{"formula": "substitutionally Ga-doped MgZnO₂ (Pmc21, 12.5% of Mg sites, 2.6×10²¹ cm⁻³)", "case": "ordered alloy, periodic array of neutral dopants, at the undoped r2SCAN lattice, site symmetry m", "xc": "r2SCAN", "remark": "not checked against measurements", "avg. NN bond length at the Ga atom [angstrom]": 1.887, "minimum nearest-neighbor bond length d_min of Ga [angstrom]": 1.883, "length of the longest bond between gallium and its nearest neighbours [angstrom]": 1.891, "distance of Ga from the ideal lattice position [angstrom]": 0.02, "mean bond distance between the atom to be replaced and its first neighbours in the perfect host crystal [angstrom]": 1.964}
{"formula": "amorphous Ni₆₀Al₁₅C₂₅ (a-Ni₆₀Al₁₅C₂₅)", "case": "melt-quenched, begun with parallel moments", "xc": "PBEsol", "remark": "some light atoms bonded to each other; a learned potential made the glass", "approx. PDOS_Ni(EF)/ΣPDOS(EF) [%]": 90, "approx. PDOS_Al(EF)/ΣPDOS(EF) [%]": 2, "approx. PDOS_C(EF)/ΣPDOS(EF) [%]": 8}
{"formula": "amorphous oxide of Ga and Zn in the atomic ratio 2:1", "case": "O atom (bonded to 3 Ga; 3.41 Å from the defect) at an O vacancy (charge 0; the missing O was bonded to 2 Ga and 2 Zn; nearest metals Ga at 1.6 Å, Ga at 1.8 Å, Zn at 2.5 Å, Zn at 2.6 Å and Zn at 2.8 Å)", "xc": "r2SCAN", "remark": "such values missed their lab check; a learned potential made the glass", "nuclear quadrupole coupling constant C_Q of ¹⁷O [MHz]": 5.60, "asymmetry ηQ of the quadrupole coupling tensor": 0.09}
{"formula": "gaseous FeCp(OH)", "case": "name: (cyclopentadienyl)(hydroxo)iron", "xc": "binary-encounter-Bethe (BEB) theory on G0W0 levels//ωB97X-D3(BJ)", "remark": "not checked against measurements", "70 eV total electron ionisation (EI) cross-section [Å²]": 17.3, "100 eV total electron ionisation (EI) cross-section [Å²]": 17.3, "200 eV total electron ionisation (EI) cross-section [Å²]": 14.4, "500 eV total electron ionisation (EI) cross-section [Å²]": 8.89, "1000 eV total electron ionisation (EI) cross-section [Å²]": 5.51}
{"formula": "amorphous phase of In-Ga-Zn-O with 5:1:3 cation stoichiometry", "case": "O atom (of a hydroxyl; neighbours Ga at 1.87 Å (which has 4 O), In at 2.18 Å (5 O); H at 0.990 Å; 0.99 Å from the defect) at interstitial H (charge +1; as a hydroxyl; nearest metals In at 2.5 Å, Ga at 2.5 Å, Zn at 2.9 Å, In at 2.9 Å and In at 3.1 Å)", "xc": "r2SCAN", "remark": "not checked against measurements; a learned potential made the glass; includes a lasting rearrangement of the glass; without the cell's charged background, about 0.2 eV higher per unit of positive charge; with the core hole its sign may differ", "ΔEB(O 1s, initial state) with respect to the pristine-film O average [eV]": 0.98, "change in the atom's initial-state O 1s binding energy on introducing the defect [eV]": 0.81}
{"formula": "clean copper (110) surface", "case": "reaction N2H4 → NHNH2* + H* (dissociative adsorption), 1.08 nm² cell", "xc": "r2SCAN+rVV10", "remark": "this method missed its lab check on barriers", "energy barrier measured from the adsorbed state [eV]": 1.10, "relative energy of the transition state (zero = separated reactants) [eV]": -0.40, "reverse activation energy [eV]": 0.62}
{"formula": "the reaction HCOOH* → HCO* + OH* on Ru(10-15) precovered with 8.9 CO per nm²", "case": "1.35 nm² cell", "xc": "RPBE//rev-vdW-DF2", "remark": "the barrier may be too high, as the path starts above the reactants' lowest state; the layer rearranges into a higher form than its reference, and a lower one may exist; the search may have missed a lower arrangement of the layer", "ETS(covered) − ETS(clean), both relative to the gas phase [eV]": 1.94}
{"formula": "O out-diffusion at the Si/Ti-terminated C54-TiSi₂(131) surface", "case": "axes a < b < c, the most weakly bound atom of an adsorbed layer of 5.4 O atoms/nm² (4 per cell), with the others left on the surface, from its most stable site up to 2.15 Å deep to that on the surface", "xc": "rev-vdW-DF2 + harmonic transition-state theory", "remark": "not checked against measurements; metastable, as a structure with another adatom moved lies lower; a lower route may have been missed; the saddle leads to a state with another adatom moved", "log₁₀[k(200 °C)/s⁻¹]": 12.4, "log₁₀[k(300 °C)/s⁻¹]": 12.5, "log₁₀[k(400 °C)/s⁻¹]": 12.5}